Simulation summary

[RPBE//rev-vdW-DF2] surface-bound Al(CH3) on the (10-15) facet of ruthenium, 1.35 nm² cell (remark: not checked against measurements; a forced packing, past saturation): mean formation energy per adsorbate (12.6 per nm², against Al(s), CH4(g) and H2(g)) = 0.02 eV
[r²SCAN+rVV10//rev-vdW-DF2] HCHO* → CH2* + O* on Ni(111) (remark: not checked against measurements): reaction energy (each species adsorbed separately) = -0.55 eV
[r²SCAN+rVV10] substrate-free Hf0.5Zr0.5O2 film with a thickness of 8 cation layers, cut parallel to the (110) plane of the polar Pca21 crystal, polar axis c, Hf and Zr in alternate planes, at -3% biaxial strain, bare (remark: the same calculation in HSE06 missed its lab check; it may have no barrier to the lower form; only metastable; the k-mesh can miss a band edge): ionisation energy (from the bulk band edge, mean of both faces) = 6.14 eV
[r²SCAN+rVV10] amorphous LaAlO3, reaction La-O + NH3 → La-NH2 + H-O of one molecule with one La-O bond, at one 2.37 Å bond picked for a low product, with the attacked La bonded to 6 O, and the leaving O to 4 La at angles of 96°, 115° and 138° to the bond (remark: this method missed its lab check on reaction energies; a learned potential made the glass; other bonds change too; the search is unsure in glasses with a metal; the attacked bond doesn't fully break): reaction energy (from the free gas and the empty glass, negative if favourable) = -0.80 eV
[rev-vdW-DF2] iridium cluster (n = 4) on a monolayer MoTe2 support, unreacted with the surface (remark: the same calculation in r2SCAN+rVV10 missed its lab check; rests on an intact structure that is metastable against reacting with the surface; the flat form isn't level): energy of the heaped or upright form less the flat-lying form = -1.05 eV
[LAK on r²SCAN geometries] amorphous Ga2O3, Ga atom (bonded to 5 O; 2.33 Å from the defect) at interstitial H (charge -1; as a hydroxyl; nearest metals Ga at 2.3 Å, Ga at 2.5 Å, Ga at 2.6 Å, Ga at 2.9 Å and Ga at 3.2 Å) (remark: such values missed their lab check; a learned potential made the glass; metals trap two of the electrons, and in HSE06 such forms are almost never as stable as charge +1; includes a lasting rearrangement of the glass): quadrupole coupling C_Q of ⁷¹Ga = 14.0 MHz
[RPBE ΔSCF on r²SCAN+rVV10 geometries] Mo(110), with half a layer of O in threefold hollows (2×1), surface Mo atom (bonded to 2 O and 10 Mo, and to Cl of the adsorbate; 1.1 Å below the adsorbate-free surface's top heavy atom; one of 2 alike) beside reacted TaCl5 (split into Cl4Ta (on Mo and O) and Cl (on Mo)), coverage 0.89 per nm² (remark: its lab check passed, but had no case like this; other products may be lower): core-level Mo 3d5/2 binding energy (from the Fermi level, calibrated to one measured line) = 228.24 eV, core-level Mo 3d5/2 binding-energy shift (relative to the substrate's own line) = 0.34 eV
[r2SCAN meta-GGA] Σ83 (119)[1-10] symmetric tilt grain boundary in rock-salt TaC (remark: not checked against measurements): work of separation = 2.22 J/m²
[transition-state theory on optB88-vdW//r²SCAN+rVV10] amorphous Si3N4 with 4.3 NH2 and 4.3 NH per nm², C6H6 adsorbed, 1.16 nm² cell, gas at 10 Pa (remark: not checked against measurements; one patch of a glass that a learned potential made; the slab has a lower form): log10 of the equilibrium fractional coverage by the intact molecule, ignoring reactions (250 °C) = -5.8
[DFT (PBEsol)] interstitial H at the coincidence interface of tetragonal MoSi2(110) with N-terminated WC-type TaN(0001), one solute atom per 0.71 nm², matched at 4:9 surface cells, rotated by 0.1°, TaN strained by 2.8% and 2.5% (remark: the same calculation in r2SCAN missed its lab check; an idealized interface, with no sites tried inside the TaN; the fracture surfaces are metastable): Rice-Wang change in the work of separation per solute atom (negative if embrittling) (solute on the TaN fracture surface) = -0.56 eV
[a collision-limit estimate on CCSD(T)//PBE0-D3(BJ) with Lindemann falloff] the gas-phase reaction CH3C(CH2)CH3 → CH3CCH2 + CH3 (remark: not checked against measurements): log10 of an upper bound on the rate constant in s⁻¹ (300 °C, in 100 Pa of N2) = -18.2
[HSE06 (relaxed in HSE06)] substitutional N at the O site in low-density amorphous InGaZnO4 (ρ = 5.53 g/cm³), at an O site originally bonded to In at 2.13 Å, In at 2.16 Å, In at 2.22 Å, In at 2.34 Å (remark: a learned potential made the glass; not checked against measurements, and a related check on crystals missed; one site in one model): reaction energy of filling the O vacancy (negative if favourable) (from ½N2, charge 0 when empty and -1 when filled, Fermi level at the conduction band minimum) = 0.36 eV, reaction energy of filling the O vacancy (negative if favourable) (from ½N2, charge +2 when empty and -1 when filled, Fermi level at the conduction band minimum) = -0.94 eV
[r²SCAN+rVV10] hydroxylated m-HfO2(-111) with terminal and bridging OH coverages of 2.3 and 2.3 nm⁻², O atom (bonded to C, and to Hf of the surface; one of 2 alike) of intact adsorbed tricarbonyl(2,3-dimethylbutadiene)ruthenium, coverage 0.76 per nm²: bond length O-C = 1.16 Å, bond length O-Hf (to the surface) = 2.53 Å, height above the adsorbate-free surface's top heavy atom = 0.8 Å
[HSE06 on r²SCAN geometries] amorphous In-Ga-Zn-O (In:Ga:Zn = 3:1:1), O atom (neighbours Ga at 1.85 Å (which has 3 O), In at 2.26 Å (6 O), In at 2.35 Å (6 O), In at 2.51 Å (7 O); 3.23 Å from the defect) at an O vacancy (charge +1; the missing O was bonded to 3 In and 1 Ga; nearest metals In at 1.9 Å, Ga at 2.0 Å, In at 2.7 Å, In at 2.7 Å and In at 3.6 Å) (remark: a learned potential made the glass; this form is never the stable one in HSE06): net s spin on the atom (in its PAW sphere) = 0.003 electrons, net p spin on the atom (in its PAW sphere) = 0.039 electrons
[r²SCAN+rVV10 on r²SCAN geometries] one Sb interstitial in organosilicate glass (SiCOH) with one CH3 per Si, charge 0, mean over cells' lowest sites (remark: not checked against measurements; the glass is a bond-switching model): solution energy (against bulk Sb) = 2.04 eV, solution energy (against a free Sb atom) = -0.75 eV
[DFT (PBEsol)] interstitial N in a metal/insulator/metal stack of amorphous HfO2 between W(110) electrodes, with 6.2 more O per nm², 1.3 Å from the electrode's outer plane at interface 1, 8.8×10¹³ per cm² (remark: one site in one model; includes a wider rearrangement of the stack; only its sign was checked against measurements): shift of the electron barrier (positive if the effective work function rises) = 0.10 eV
[r2SCAN meta-GGA] TaAl3 [I4/mmm], D022 structure, in shear on (010) along [100], other stresses relaxed: distance between the Al-Al neighbours that the load stretches most (at 0% shear strain) = 2.710 Å, distance between the Al-Al neighbours that the load stretches most (at 1.4% shear strain) = 2.730 Å, distance between the Al-Al neighbours that the load stretches most (at 3.5% shear strain) = 2.760 Å, distance between the Al-Al neighbours that the load stretches most (at 7% shear strain) = 2.816 Å, distance between the Al-Al neighbours that the load stretches most (at 10.5% shear strain) = 2.876 Å, distance between the Al-Al neighbours that the load stretches most (at 14% shear strain) = 2.941 Å
[DD-PBE0 on HSE06 geometries] α-quartz SiO2 [P3221], As on Si's site next to F on O's site, charge +1, spin 1/2, about C1 symmetry, nucleus: O with 1 Si at 1.66 Å and 1 As at 1.72 Å, 1.72 Å from the atom with the most spin (remark: this charge is never the stable one): isotropic ¹⁷O hyperfine coupling a = -22.9 MHz, axial ¹⁷O hyperfine coupling b (A∥ = a + 2b) = -26.6 MHz, quadrupole coupling eQVzz/h of ¹⁷O = -8.01 MHz, net spin on the atom (in its Voronoi cell) = 0.136 electrons
[rev-vdW-DF2] BN(C(CH3)(NCH3))(CH3)* + H* formation from BHN(C(CH3)(NCH3))(CH3)* on a (111)-oriented Rh surface (remark: not checked against measurements): reaction energy (each species adsorbed separately) = -0.42 eV
[LC-ωPBE-D3(BJ)/SMD//B3LYP-D4] bond-breaking attack by aqueous HF2⁻, with NH4⁺ present, on the Si–O bond of the low-k SiOCH model cluster Si(CH3)(OH)2–OSiH3, 3 further explicit waters, etchant at 1 mol/L, its parts already together, associative path (remark: this method missed its lab check; the change with temperature is unreliable): log10 of the Eyring rate per bond in s⁻¹ (80 °C, 1 mol/L of preassociated etchant) = -0.1
[DD-RSH-CAM] cubic TeZn, point defect Al_{i} (remark: the guest may have taken a host atom's site; this charge state isn't settled): distance from the Al atom to its nearest neighbour, Te (charge +2) = 2.63 Å, distance from the Al atom to its nearest neighbour, Zn (charge +1) = 2.49 Å
[r²SCAN+rVV10] Sr and Ge co-doped wurtzite GaN (25% and 25% of cation sites, respectively), stress-free, one quasi-random Ga24Sr12Ge12N48 cell (remark: not checked against measurements; the gap is narrow, which makes responses unsure): longitudinal sound speed along c at open circuit = 6.47 km/s
[TASK] near-interface O vacancy in SiO2/Si(110), 0.2 Å into the amorphous SiO2 from interface 1, at a site bonded to 2 Si (remark: one site in one model; one charge is only metastable; not converged with the cell's size; the same calculation in HSE06 missed its lab check): transition level above valence band of Si (+2/+1) = -0.36 eV, transition level above valence band of Si (+2/0) = -1.24 eV
[PBE0-D3(BJ)//ωB97X-D3(BJ)] gas-phase dissociative electron attachment e⁻ + Si(OH)2(OMe)2 → Si(OH)2(OMe) + OCH3⁻ (remark: not checked against measurements): thermochemical threshold energy at 0 K = 3.63 eV